Simulation summary

We ran r2SCAN ΔSCF on r2SCAN+rVV10 geometries on a surface Ir atom (bonded to 9 Ir, and to Cl of the adsorbate; 1.2 Å below the adsorbate-free surface's top heavy atom; one of 3 alike) beside reacted WCl6 (split into Cl5W (on Ir and O) and Cl (on Ir)) on (2×2) phase of fcc-site O on Ir(111) at 1/4 ML coverage (coverage 0.98 per nm²) (remark: its lab check passed, but had no case like this; other products may be lower) and found that its Ir 4f7/2 binding energy (referenced to the Fermi level, calibrated to one measured line) is 60.60 eV, its iridium 4f7/2 core-electron binding energy shift (ΔCEBE) from the same level in the substrate is -0.21 eV, its initial-state contribution to the Ir 4f7/2 core-level shift relative to the substrate peak is -0.24 eV and its final-state contribution to the Ir 4f7/2 core-level shift relative to the substrate peak is 0.03 eV.